{"compound": "moschelite (HgI)", "space_group": "I4/mmm", "method": "BLYP+D3(BJ)", "remark": "doubtful: it relaxed to a cell whose proportions differ from the given one's by over 8%", "hole effective mass (harmonic mean over directions) [m_e]": 0.353}
{"compound": "tetragonal CsKClI", "space_group": "P4/mmm", "system": "under 2 GPa", "method": "WC", "remark": "doubtful", "hole effective mass (harmonic mean over directions) [m_e]": 0.785}
{"compound": "rhombohedral AlY4N5", "space_group": "R-3m", "method": "DFT-PBEsol", "remark": "doubtful: the gap is so narrow that the bands may be inverted", "hole effective mass (harmonic mean over directions) [m_e]": 0.399}
{"compound": "tetragonal Al2YLaO6", "space_group": "I-42m", "system": "+0.8% (001) biaxial strain", "method": "DFT-PBEsol", "remark": "doubtful", "hole effective mass (harmonic mean over directions) [m_e]": 1.129}